Crystal	Symmetry	Functional	Reflectance dip wavelength [nm]	Reflectivity at the dip [%]
ScMoC2	P63/mmc	r2SCAN	670	42
Y5CSe4	I4/mmm	r2SCAN	390	19
Sr2PdPtIn4	#38	r2SCAN	600	50
DyScSb	P4/nmm	r²SCAN+rVV10	500	35